DFT results

1. Sr2Mg3Au4Al [P-4m2]: r²SCAN ρλ along the worst axis 28.0 ×10⁻¹⁶ Ω m²